Calculated properties

InO3Ti (R3c, no. 161); MACE-MPA-0 (machine-learned potential); compression modulus: 157 GPa
GeSb2Se2Te2 (R3m, no. 160), S-for-Se substitution (6-fold site), 1 of 8 replaced; r²SCAN+rVV10; a-axis lattice constant: 4.117 angstrom; mean distance between the dopant and its 6 nearest neighbours: 2.971 angstrom; ΔV_atom/V_atom: -0.565 %